tetragonal Cd$_{4}$BeS$_{5}$ [I$\bar{4}$], H interstitial by DD-RSH-CAM → E(-1/+1) - E$_{VBM}$ 2.54 eV, E$_{CBM}$ - E(-1/+1) 0.60 eV
Ag7ZnF12 [R-3], (10-11) surface, ending in F over F and AgF by DFT (r2SCAN) → work function 6.8 eV